Computed values

We ran RPBE on P diffusion along the coincidence interface of Cu(111) with Ta-terminated WC-type TaN(0001) (matched at 4:3 surface cells, rotated by 30°, TaN strained by -0.6% and -0.6%) (remark: the same calculation in r2SCAN missed its lab check; an idealized interface) and found that its migration barrier of the pair of substitutional P and a vacancy on Cu sites (along [-101]) is 0.63 eV and its migration barrier of the pair of substitutional P and a vacancy on Cu sites (along [1-21]) is 0.63 eV.